Calculated properties

Ir2B in P63/mmc
functional: r²SCAN, intrinsic part, bands filled at 300 K
r²SCAN intrinsic SHC for a spin current polarized along its flow direction: 267 ħ/e S/cm
spin Hall conductivity (r2SCAN): 0 ħ/e S/cm

Hg4Ga2Te6IBr in P1
functional: r²SCAN+rVV10
shear modulus: 12 GPa
tensile modulus: 30 GPa

OsW2Te4 in P1
functional: HSE06
calculated Eg: 0.78 eV

lithium superoxide in R-3m
functional: LDA
net magnetization: 0.00 Bohr magnetons per atom